DFT results

According to a mean-field microkinetic model on optB88-vdW//rev-vdW-DF2 (worse than guessing on published processes), thermal ALD of Ir on Ir(111) from Ir(Me-amd)(CO)2, then SiH4 (doses: 10 Pa for 2 s then 100 Pa for 10 s, with 5 s purges, Me-amd: N,N'-dimethylacetamidinate) (remark: this model missed its lab check; the model has no sink for the precursor's carbon, so any that stays limits growth; unlimited, CVD-like growth from an endless supply of gas, with solid Si favoured; not yet steady) has a net Ir atom uptake per ALD cycle at 200 °C of 0.51 atoms/nm².